Calculated properties

Formula, Space group, Case, Functional, Remark, Result
tungsten mononitride, Pm-3m, "Ge solute, chemical potentials bounded by the elemental phases or spontaneous vacancy formation, competing compounds not considered", RPBE on r2SCAN geometries, not checked against measurements, "W-rich equilibrium activation enthalpy of interstitial diffusion, with its most stable site as the zero of energy 4.61 eV; N-rich equilibrium activation enthalpy of interstitial diffusion, with its most stable site as the zero of energy 4.61 eV"
the aqueous cleavage of the Si-N bond of SiF3-N(SiH3)2 (a cluster model of silicon nitride) by NH2O⁻, -, "3 further explicit waters, etchant at 1 mol/L, associative path", ωB97M-V/C-PCM//B3LYP-D4, this method missed its lab check; the change with temperature is unreliable; ωB97M-V's Si-N barriers are far below those from measured etch rates, "log10 k (Eyring, per bond, k in s⁻¹, 80 °C, 1 M etchant) 4.8"